Computed values

Crystal	Space group	Case	Theory	γ_surf [J/m^2]
ZnBe2Te3	Cc	(22-1) surface	r2SCAN+rVV10	0.68